Computed values

Mo₃B₂ (No. 127) was studied in GGA-PBE, where its density of states within about 0.2 eV of the Fermi level equals 0.542 states/eV per atom. The (0 1 0) facet of SnBaO₂ (No. 14) (16.4 Å slab) was studied in GGA-PBEsol, where its mean distance to the nearest neighbour equals 2.215 Å, its distance between the film's outermost nuclei equals 13.74 Å and its shortest distance between two atoms equals 2.050 Å.